{"compound": "α-cristobalite SiO2(101) with 4.9 single silanols per nm²", "system": "band of the C-N stretch of N bonded to C and Mo (mixed with the Mo-N stretch of N bonded to C and Mo; the higher in wavenumber of 2 such; one mode per cell) at the reacting site after the step O-H* + Mo(NtBu)2(NMe2)2 → O-Mo(NtBu)2(NMe2)* + HNMe2, 1.6 nm² cell", "method": "PBEsol", "remark": "not checked against measurements; the product may have lower forms", "per-cell infrared absorption intensity for light polarized normal to the surface [km/mol]": 19}
{"compound": "monoclinic HfO2", "system": "Ba–Ti defect pair (Ba_Hf–Ti_Hf), most favourable atomic arrangement for each defect charge", "method": "DD-r²SCAN", "remark": "the supercell may bias an open shell's anisotropy; not checked against measurements", "strain derivative of the defect formation energy, dE_f/dε, for biaxial tension in the (001) plane, q = -3, EF at the VBM [meV/%]": -396, "strain derivative of the defect formation energy under uniaxial tension along [100], charge state -3, Fermi level at the VBM [meV/%]": -259}
{"compound": "aqueous oxidation of the Si-H bond of Si(SiH3)F2-H (a cluster model of silicon) by H2O2 with HF", "system": "3 additional explicit water molecules, 1 M preassociated etchant, stepwise oxidation", "method": "PBE0-D3(BJ)/SMD//B3LYP-D4", "remark": "this method missed its lab check; in ωB97M-V/SMD it lies below a neighboring minimum, so is no barrier from that side", "Gibbs free energy difference ΔG at 25 °C of transition state 1 (Si-O formation accompanied by H transfer) with respect to the sum of the isolated reactants [kJ mol⁻¹]": 33.4}
{"compound": "single Sr atom on freestanding graphene with an alternating N/O-substituted divacancy of 4 rim atoms", "method": "RPBE on r²SCAN+rVV10 geometries", "remark": "not checked against measurements; leaving the opening costs more", "activation energy for penetration of the sheet from the site where it lands [eV]": 1.49}
{"compound": "entrance complex for the Ir(CO)4 + HCl abstraction channel of the gas-phase Cl + IrH(CO)4 reaction", "system": "spin multiplicity 2", "method": "PBE0-D3(BJ)//ωB97X-D3(BJ)", "remark": "not checked against measurements; strong spin-orbit coupling is left out", "enthalpy at 298 K with respect to the infinitely separated reactants [kJ mol⁻¹]": -92.0}
{"compound": "GaN", "space_group": "F-43m, No. 216", "system": "(110) facet, slab thickness 19.1 Å, 1×1 surface unit cell, geometry optimized, interplanar distance at the cut 1.59 Å, mixed Ga/N termination on both faces, uppermost N atom", "method": "r2SCAN", "z − z_bulk (z along the outward surface normal) [Å]": 0.02, "in-plane shift Δr∥ from the bulk lattice site [Å]": 0.01, "Bader charge [e]": -1.53, "shortest N-Ga interatomic distance [Å]": 1.842}
{"compound": "orthorhombic Sb2Se3", "space_group": "Pnma", "system": "Sr on Sb's site, on the 4c site with 6 Se neighbours at a mean 2.95 Å", "method": "r²SCAN+rVV10 with HSE06 band edges", "remark": "this method missed its lab check", "highest thermodynamically stable charge state [e]": 1, "lowest stable charge state [e]": -1}
{"compound": "wurtzite AlN", "system": "Ga–Zn defect pair (Ga_Al–Zn_Al), charge +1, spin 1, about Cs symmetry, nucleus: N with 3 Al at 1.91 Å and 1 Zn at 2.15 Å, with the most spin", "method": "r²SCAN on HSE06 geometries", "e²Qq/h (¹⁴N) [MHz]": 4.14, "∫(ρ↑ − ρ↓) dV over the atom's Voronoi cell [electrons]": 0.472}
{"compound": "SiO2 on the polar planes of GaN", "system": "O atom (bonded to 4 Ga at 1.97 to 2.19 Å; 0.2 Å from the defect's centre; 1.4 Å into the GaN from the interface at the Ga face (0001) of GaN) at an N vacancy (charge 0; spin moment 1 μB; 1.3 Å into the GaN from the interface at the Ga face (0001) of GaN) in a stack", "method": "HSE06 ΔSCF", "remark": "atoms' shifts narrowly missed their lab check; one small model of the interface; the mean of any spin-split line; atoms move off their sites; includes this model's interface dipole", "O 1s BE shift (reference: mean peak position inside the amorphous SiO2, defect absent) [eV]": -0.19}
{"compound": "hexagonal La2O3", "system": "Al–vacancy defect pair (Al_La–v_O), charge +1, spin 1/2, on the O site with 6 La at a mean 2.73 Å, about Cs symmetry, nucleus: O with 1 Al at 1.80 Å and 3 La at 2.52 to 2.68 Å, 5.4 Å from the atom with the most spin, mean of 2 alike", "method": "HSE06", "p-projected spin magnetization within the atom's PAW sphere [electrons]": 0.006}
{"compound": "carbon-substituted Hf0.5Zr0.5O2 in the antipolar orthorhombic Pbca structure (1.56% of anion sites substituted, compensating vacancies on 1.56% of oxygen sites)", "system": "zero external stress, random alloy modelled by one Hf16Zr16CO62 SQS", "method": "r²SCAN+rVV10", "remark": "not checked against measurements", "pseudocubic short-axis length [Å]": 5.019, "middle pseudocubic lattice parameter [Å]": 5.088, "long-axis lattice parameter of the pseudocubic cell [Å]": 5.242}
{"compound": "the transition state of the gas-phase ligand exchange Pt(CH3)2(cod) + BCl3 → Pt(CH3)(cod)Cl + BCl2CH3", "system": "singlet path; cod: 1,5-cyclooctadiene", "method": "ωB97X-D3(BJ)", "absolute value of the imaginary frequency [cm⁻¹]": 77, "Hirshfeld charge of the first reactant fragment [e]": 0.57}
{"compound": "the reaction SiF2CH3* → CH3* + SiF2* on Ni/Si-terminated NiSi(010) (axes b < a < c)", "method": "RPBE//rev-vdW-DF2", "barrier height from the adsorbed reactant to the transition state [eV]": 1.08}
{"compound": "amorphous ternary oxide containing gallium and zinc in a mole ratio of 1 to 2", "system": "O atom (bonded to 2 Ga and 1 Zn; 2.73 Å from the defect) at an O vacancy with one H 2.4 Å away (charge -1; as H on metal; the missing O was bonded to 1 Ga and 3 Zn; the metals nearest to the vacant site are Zn at 1.6 Å, Ga at 1.8 Å, Zn at 2.0 Å, Zn at 2.5 Å and Zn at 3.5 Å)", "method": "r2SCAN", "remark": "not checked against measurements; a learned potential made the glass; metals trap two of the electrons, and in HSE06 such forms are almost never as stable as charge +1; without the cell's charged background, about 0.2 eV higher per unit of positive charge; with the core hole its sign may differ", "initial-state O 1s binding energy relative to the average for oxygen in the defect-free film [eV]": 0.03, "initial-state O 1s core-level binding energy shift relative to the same atom in the defect-free structure [eV]": -0.10}
{"compound": "decomposition of adsorbed RhCl(CO)2 to adsorbed RhCl(CO) and adsorbed CO on Rh(211) with 10.3 preadsorbed B atoms per nm²", "system": "simulation cell of 1.07 nm² in the surface plane", "method": "harmonic transition-state theory on optB88-vdW//rev-vdW-DF2", "remark": "the same calculation in rev-vdW-DF2 missed its lab check on clean surfaces' barriers; it may split as it lands; may be too fast, as any rise to the separated fragments isn't counted", "log10 of the forward rate constant in s⁻¹ at 200 °C": 11.0, "log10 of the forward rate constant in s⁻¹ at 300 °C": 11.4, "log10 of the forward rate constant in s⁻¹ at 400 °C": 11.6}
{"compound": "Ir(111), with a quarter layer of O in fcc hollows (2×2)", "system": "C atom (in C4CrO4; bonded to O and Cr, and to 2 Ir of the surface) of reacted Cr(CO)6 (split into C4CrO4 (on Ir), CO2 (with O from the slab, with no bond to the surface) and CO (on Ir)), coverage 0.98 per nm²", "method": "r²SCAN ΔSCF on r²SCAN+rVV10 geometries", "remark": "its lab check passed, but had no case like this; other products may be lower", "C 1s binding energy (referenced to the Fermi level, calibrated to one measured line) [eV]": 285.66}